We ran r2SCAN on PbIn₂HgI₃Cl (P1, triclinic) (P1 ordered phase, 40% dissimilar pairs) and found that its ρ is 5.871 g/cm³, its average nearest-neighbor distance is 3.111 angstrom, its lattice parameter a is 7.385 angstrom, its b-axis lattice constant is 9.249 angstrom and its c is 9.986 angstrom.